Simulation summary

Compound & experimental value & Functional & Remark & Result \\
\hline
hexagonal cadmium sulfide (11-20)/rhombohedral RbYS2(10-14), fit 2 & - & r2SCAN+rVV10 with HSE06 band edges & - & valence band discontinuity ΔE_v (positive if higher in CdS) -0.305 eV; conduction band discontinuity ΔE_c (positive if higher in CdS) -1.33 eV \\
tetragonal barium titanate (100) with a cubic platinum(110) overlayer, fit 3 & - & r2SCAN+rVV10 & this method failed a lab check: work of separation & work of separation 1.67 J m-2 \\
In0.6875Ga0.3125As/In0.3125Al0.6875As0.8125Sb0.1875 on InP(001) & - & HSE06 + spin-orbit coupling & - & conduction band discontinuity ΔE_c (positive if higher in In0.3125Al0.6875As0.8125Sb0.1875) 0.884 eV; valence band discontinuity ΔE_v (positive if higher in In0.6875Ga0.3125As) 0.140 eV; calculated band gap E_g of In0.6875Ga0.3125As 0.477 eV; calculated band gap E_g of In0.3125Al0.6875As0.8125Sb0.1875 1.50 eV \\
Sn0.125Ge0.875/Si0.25Ge0.625Sn0.125 heterojunction (substrate: Ge0.885Sn0.115(001)) & - & HSE06 + spin-orbit coupling & - & conduction band discontinuity ΔE_c (positive if higher in Si0.25Ge0.625Sn0.125) 0.256 eV; valence band discontinuity ΔE_v (positive if higher in Sn0.125Ge0.875) 0.155 eV; calculated band gap E_g of Sn0.125Ge0.875 0.277 eV; calculated band gap E_g of Si0.25Ge0.625Sn0.125 0.688 eV \\
rhombohedral RbLuS2(10-14) with a rhombohedral potassium lutetium sulfide (10-14) overlayer & - & r2SCAN+rVV10 & - & work of separation 1.09 J m-2; shortest distance across the interface 2.69 Å; dipole potential step across the interface 0.192 eV \\
La3Au gate electrode on a-Al2O3 & - & r2SCAN with HSE06 band edges & a learned potential made the glass; doubtful & p-type Schottky barrier height 4.97 eV \\
cubic silver(100) deposited on cubic sodium chloride (100) & Ag on NaCl: Schottky barrier for electrons = 4.3 eV (single crystal, evaporated Ag contact, photoelectric threshold and Fowler analysis, internal photoemission) & r2SCAN+rVV10 with HSE06 band edges & this method failed a lab check: a barrier's change between two metals on one substrate & n-type Schottky barrier height 2.41 eV; p-type Schottky barrier height 4.27 eV \\
monoclinic hafnium trisulfide (001) with a hexagonal gallium nitride (11-20) overlayer & - & r2SCAN+rVV10 & - & work of separation 0.366 J m-2; shortest distance across the interface 2.90 Å; dipole potential step across the interface 0.628 eV \\